Computed values

According to PET-OMat-S (machine-learned potential), the tetragonal LiGe (001) surface (#141) (slab thickness = 11.4 Å) has a surface formation energy of 0.40 J/m².